Simulation summary

We ran r2SCAN on HSE06 geometries on a N vacancy defect in wurtzite GaN (P6_3mc) (charge 0, spin 1/2, about Cs symmetry, nucleus: Ga with 4 N at 1.94 to 1.95 Å, 5.57 Å from the atom with the most spin, mean of 4 alike) (remark: the isotropic part lacks core polarization; in a test radical the isotropic part was over 25% off the all-electron value) and found that its isotropic ⁶⁹Ga hyperfine coupling a is 57.8 MHz and its axial ⁶⁹Ga hyperfine coupling b (A∥ = a + 2b) is 2.06 MHz.

We ran r2SCAN on HSE06 geometries on a Ga vacancy defect in β-Ga2O3 (C2/m) (charge -1, spin 1, on the Ga site with 4 O at a mean 1.84 Å, about C2h symmetry, nucleus: Ga with 4 O at 1.82 to 1.86 Å, 4.28 Å from the atom with the most spin, mean of 2 alike) (remark: the isotropic part lacks core polarization; in a test radical the isotropic part was over 25% off the all-electron value) and found that its isotropic ⁶⁹Ga hyperfine coupling a is -2.96 MHz and its axial ⁶⁹Ga hyperfine coupling b (A∥ = a + 2b) is 0.21 MHz.